| Compound | Symmetry | Case | Method | Density of states within about 0.2 eV of the Fermi level [states/eV per atom] |
|---|---|---|---|---|
| Zr2In | C2/m, monoclinic | (100) facet, 11.5 Å thick layer | DFT-HSE06 | 0.517 |